KMnNi2P2 (P-3m1)
functional: r2SCAN
remark: the magnetic order is undecided
largest atomic moment: 3.52 μB
magnetisation: 0.00 T
size of the spin polarisation at Fermi level: 0.0 %
lead of parallel spins over the best other order: -3 meV per magnetic atom

ScNb2Ga2 (P4/nmm)
functional: PBE
density: 6.69 g/cm³
energy above competing phases: 71 meV/atom
cohesive energy: 5.03 eV/atom
states at Fermi level: 0.66 per eV per atom

LiCo2Se2 (P4mm)
functional: r2SCAN
magnetic moment: 0.00 μB/atom

TiTa3S8 (R3m)
functional: r2SCAN+rVV10
volume: 19.6 Å³/atom